| Compound | Symmetry | Method | Most intense Raman peak [cm⁻¹] | Strongest Raman peak area as % of total spectral area | Scattering efficiency of the strongest Raman-active phonon [×10⁻⁹ per cm per sr] | Combined scattering efficiency of all Raman-active modes [×10⁻⁹ per cm per sr] | Average electronic dielectric constant |
|---|---|---|---|---|---|---|---|
| rhombohedral Cu₃VTe₃S | R3m | DFT (r2SCAN) | 217 | 39 | 11000 | 27000 | 9.48 |
| ZnBeS2 | Pmn21 | DFT (r2SCAN) | 279 | 34 | 81 | 240 | 5.22 |